Compound, Space group, expt., Functional, Remark, Result
Ni7PtSn8, "P-3m1, #164", -, PET-OMat-S (machine-learned potential), -, shear modulus (Hill average) 35.64 GPa; Young's modulus (Hill average) 96.79 GPa; highest zone-centre vibration of the computed cell 258.3 cm⁻¹; energy of mixing from PtSn and NiSn in the P63/mmc structure 3.534 meV/atom; Poisson's ratio (Hill average) 0.358; longitudinal speed of sound in a polycrystal 4.226 km/s
Zr5TiNbBi, "Amm2, #38", -, PET-OMat-S (machine-learned potential), doubtful: it relaxed to a cell whose proportions differ from the given one's by over 8%, shear modulus (Hill average) 20.67 GPa; Young's modulus (Hill average) 57.83 GPa; highest zone-centre vibration of the computed cell 215.0 cm⁻¹; energy of mixing from Ti6NbBi and Zr6NbBi in the Amm2 structure -10.45 meV/atom; Poisson's ratio (Hill average) 0.399; longitudinal speed of sound in a polycrystal 4.018 km/s
Zr4Ru, "P-1, #2", -, PET-OMAD-S (machine-learned potential), -, shear modulus (Hill average) 40.05 GPa; Young's modulus (Hill average) 106.4 GPa; Poisson's ratio (Hill average) 0.328; longitudinal speed of sound in a polycrystal 4.490 km/s; transverse speed of sound in a polycrystal 2.272 km/s; elastic Debye temperature 279.6 K
Ti3RhCo4Ir4, "P2/m, #10", -, r2SCAN, -, shear modulus (Hill average) 108.0 GPa; Young's modulus (Hill average) 278.1 GPa; energy of mixing from Ti3RhCo8 and Ti3RhIr8 in the P2/m structure -4.759 meV/atom; Poisson's ratio (Hill average) 0.288; longitudinal speed of sound in a polycrystal 5.289 km/s; transverse speed of sound in a polycrystal 2.888 km/s
Sr2GaSiN, "P21/m, #11", -, SOGGA11, -, shear modulus (Hill average) 30.16 GPa; Young's modulus (Hill average) 73.25 GPa; highest zone-centre vibration of the computed cell 594.0 cm⁻¹; Poisson's ratio (Hill average) 0.214; longitudinal speed of sound in a polycrystal 4.617 km/s; transverse speed of sound in a polycrystal 2.784 km/s
Mg2PbMnO6, "R3, #146", -, PBEsol, -, shear modulus (Hill average) 79.37 GPa; Young's modulus (Hill average) 204.4 GPa; elastic constant C11 278.3 GPa; elastic constant C12 117.2 GPa; elastic constant C13 103.1 GPa; elastic constant C33 246.1 GPa
HfSn2SiO8, "Immm, #71", -, SevenNet-l3i5 (machine-learned potential), -, shear modulus (Hill average) 88.87 GPa; Young's modulus (Hill average) 231.0 GPa; highest zone-centre vibration of the computed cell 813.4 cm⁻¹; energy of mixing from Sn3SiO8 and Hf3SiO8 in the Immm structure 15.76 meV/atom; Poisson's ratio (Hill average) 0.299; longitudinal speed of sound in a polycrystal 6.716 km/s
AgHg2GaS2Se2, "Cm, #8", -, r2SCAN, -, shear modulus (Hill average) 14.50 GPa; Young's modulus (Hill average) 39.38 GPa; Poisson's ratio (Hill average) 0.358; longitudinal speed of sound in a polycrystal 3.169 km/s; transverse speed of sound in a polycrystal 1.490 km/s; elastic Debye temperature 169.8 K
ordered Hg0.4Zn0.6Se0.6Te0.4, "Cm, #8", -, PET-OMAD-S (machine-learned potential), -, shear modulus (Hill average) 19.14 GPa; Young's modulus (Hill average) 51.05 GPa; Poisson's ratio (Hill average) 0.334; longitudinal speed of sound in a polycrystal 3.378 km/s; transverse speed of sound in a polycrystal 1.687 km/s; elastic Debye temperature 188.1 K
AuAgIn, "P4/nmm, #129", -, MACE-MPA-0 (machine-learned potential), -, shear modulus (Hill average) 14.48 GPa; Young's modulus (Hill average) 40.84 GPa; elastic constant C11 76.94 GPa; elastic constant C12 69.59 GPa; elastic constant C13 67.98 GPa; elastic constant C33 145.5 GPa
AuCu I, -, "AuCu (fcc, Fm-3m): Young's modulus 102.97 GPa (polycrystal)", PET-OMat-S (machine-learned potential), -, shear modulus (Hill average) 28.83 GPa; Young's modulus (Hill average) 80.90 GPa; elastic constant C11 162.2 GPa; elastic constant C12 122.7 GPa; elastic constant C13 133.6 GPa; elastic constant C33 147.8 GPa
W2Au10ZnPd3, "Amm2, #38", -, MACE-MPA-0 (machine-learned potential), -, shear modulus (Hill average) 35.52 GPa; Young's modulus (Hill average) 98.34 GPa; highest zone-centre vibration of the computed cell 165.4 cm⁻¹; energy of mixing from WAu5Pd2 and WAu5Zn2 in the Fmmm structure -13.70 meV/atom; Poisson's ratio (Hill average) 0.384; longitudinal speed of sound in a polycrystal 3.381 km/s
Ba4LiAg3Cu4As8, "I-42m, #121", -, SevenNet-0 (machine-learned potential), -, shear modulus (Hill average) 19.92 GPa; Young's modulus (Hill average) 54.11 GPa; highest zone-centre vibration of the computed cell 285.7 cm⁻¹; energy of mixing from BaAgCuAs2 and BaLiCuAs2 in the P4/nmm structure -2.642 meV/atom; Poisson's ratio (Hill average) 0.358; longitudinal speed of sound in a polycrystal 3.687 km/s
Pb2SSe, Cm, -, PBEsol, -, shear modulus (Hill average) 31.15 GPa; Young's modulus (Hill average) 78.94 GPa; Poisson's ratio (Hill average) 0.267
Ru5Co3, "P3m1, #156", -, PET-OMat-S (machine-learned potential), -, shear modulus (Hill average) 137.7 GPa; Young's modulus (Hill average) 346.9 GPa; elastic constant C11 446.2 GPa; elastic constant C12 153.0 GPa; elastic constant C13 130.2 GPa; elastic constant C33 443.0 GPa
AgPd5Al9, "R3, #146", -, PET-MAD-S 1.6 (machine-learned potential), -, shear modulus (Hill average) 68.57 GPa; Young's modulus (Hill average) 173.3 GPa; highest zone-centre vibration of the computed cell 367.5 cm⁻¹; energy of mixing from Ag2Al3 and Pd2Al3 in the P-3m1 structure -17.06 meV/atom; Poisson's ratio (Hill average) 0.264; longitudinal speed of sound in a polycrystal 5.949 km/s
MoCo5, P-62m, -, EAM (force field), -, shear modulus (Hill average) 34.86 GPa; Young's modulus (Hill average) 97.89 GPa; elastic constant C11 211.2 GPa; elastic constant C12 182.3 GPa; elastic constant C13 108.9 GPa; elastic constant C33 311.7 GPa
MgZnAl4O8, Amm2, -, rigid-ion Morse (force field), -, shear modulus (Hill average) 109.7 GPa; Young's modulus (Hill average) 284.5 GPa; highest zone-centre vibration of the computed cell 862.5 cm⁻¹; energy of mixing from MgAl2O4 and ZnAl2O4 in the Cmcm structure 0.150 meV/atom; Poisson's ratio (Hill average) 0.297; longitudinal speed of sound in a polycrystal 9.121 km/s
Ir4Rh6Ni3Pt, "P1, #1", -, PET-OMat-S (machine-learned potential), -, shear modulus (Hill average) 131.2 GPa; Young's modulus (Hill average) 337.0 GPa; highest zone-centre vibration of the computed cell 236.5 cm⁻¹; energy of mixing from Ir2Rh3Pt2 and Ir2Rh3Ni2 in the C2/m structure 2.061 meV/atom; Poisson's ratio (Hill average) 0.284; longitudinal speed of sound in a polycrystal 5.342 km/s
Zn3Al4Ga, "R-3m, #166", -, HISS, "doubtful: the k-mesh, or the interpolation on it, may be too coarse", shear modulus (Hill average) 49.69 GPa; Young's modulus (Hill average) 123.9 GPa; elastic constant C11 145.5 GPa; elastic constant C12 38.35 GPa; elastic constant C13 58.83 GPa; elastic constant C33 131.2 GPa
Au4Ag, C2/m, -, EAM (force field), doubtful, shear modulus (Hill average) 30.70 GPa; Young's modulus (Hill average) 86.47 GPa; elastic constant C11 189.8 GPa; elastic constant C12 134.6 GPa; elastic constant C13 146.6 GPa; elastic constant C33 178.7 GPa
Hf2Zr4Pt3AuNi2Al6, "Cm, #8", -, SevenNet-l3i5 (machine-learned potential), -, shear modulus (Hill average) 20.80 GPa; Young's modulus (Hill average) 59.38 GPa; highest zone-centre vibration of the computed cell 303.2 cm⁻¹; Poisson's ratio (Hill average) 0.428; longitudinal speed of sound in a polycrystal 4.181 km/s; transverse speed of sound in a polycrystal 1.487 km/s
ScMnPb, P4/nmm, -, MACE-MPA-0 (machine-learned potential), -, shear modulus (Hill average) 25.13 GPa; Young's modulus (Hill average) 66.21 GPa; elastic constant C11 88.10 GPa; elastic constant C12 44.43 GPa; elastic constant C13 43.27 GPa; elastic constant C33 107.9 GPa
Zr3RuZn2, "P-3m1, #164", -, PBEsol, -, shear modulus (Hill average) 40.52 GPa; Young's modulus (Hill average) 110.8 GPa; elastic constant C11 208.5 GPa; elastic constant C12 121.8 GPa; elastic constant C13 95.12 GPa; elastic constant C33 217.9 GPa
Sn2BiSbSe5, "Cm, #8", -, PBEsol, -, shear modulus (Hill average) 21.88 GPa; Young's modulus (Hill average) 55.58 GPa; Poisson's ratio (Hill average) 0.270; longitudinal speed of sound in a polycrystal 3.305 km/s; transverse speed of sound in a polycrystal 1.856 km/s; elastic Debye temperature 202.6 K
Rh3In2S2, R-3m, -, PET-OMat-S (machine-learned potential), -, shear modulus (Hill average) 57.66 GPa; Young's modulus (Hill average) 145.9 GPa; elastic constant C11 199.1 GPa; elastic constant C12 63.67 GPa; elastic constant C13 59.61 GPa; elastic constant C33 169.2 GPa
Ca6La3Al2GaN3, "C2/m, #12", -, PET-MAD-S 1.6 (machine-learned potential), -, shear modulus (Hill average) 38.74 GPa; Young's modulus (Hill average) 95.16 GPa; highest zone-centre vibration of the computed cell 382.4 cm⁻¹; energy of mixing from Ca2LaAlN and Ca2LaGaN in the P4/mmm structure 0.489 meV/atom; Poisson's ratio (Hill average) 0.228; longitudinal speed of sound in a polycrystal 5.403 km/s
V2Al3, "C2/m, #12", -, HSE06, -, shear modulus (Hill average) 100.8 GPa; Young's modulus (Hill average) 244.2 GPa; Poisson's ratio (Hill average) 0.211
CaMn2C2, Fddd, -, PET-OMat-S (machine-learned potential), -, shear modulus (Hill average) 74.14 GPa; Young's modulus (Hill average) 194.5 GPa; highest zone-centre vibration of the computed cell 687.3 cm⁻¹; Poisson's ratio (Hill average) 0.312; longitudinal speed of sound in a polycrystal 7.402 km/s; transverse speed of sound in a polycrystal 3.871 km/s
Ag5SnSe6, C2/m, -, PET-OMat-S (machine-learned potential), -, shear modulus (Hill average) 10.07 GPa; Young's modulus (Hill average) 28.17 GPa; Poisson's ratio (Hill average) 0.398; longitudinal speed of sound in a polycrystal 2.908 km/s; transverse speed of sound in a polycrystal 1.197 km/s; elastic Debye temperature 143.3 K
MgZr4Cu, "P4/mmm, #123", -, EAM (force field), -, shear modulus (Hill average) 32.83 GPa; Young's modulus (Hill average) 88.51 GPa; elastic constant C11 132.6 GPa; elastic constant C12 66.53 GPa; elastic constant C13 90.90 GPa; elastic constant C33 112.5 GPa
IrPt7Ni2, "Cm, #8", -, SevenNet-l3i5 (machine-learned potential), -, shear modulus (Hill average) 66.52 GPa; Young's modulus (Hill average) 175.3 GPa; highest zone-centre vibration of the computed cell 207.1 cm⁻¹; energy of mixing from Ir4Ni and Pt4Ni in the R-3m structure 31.63 meV/atom; Poisson's ratio (Hill average) 0.318; longitudinal speed of sound in a polycrystal 3.632 km/s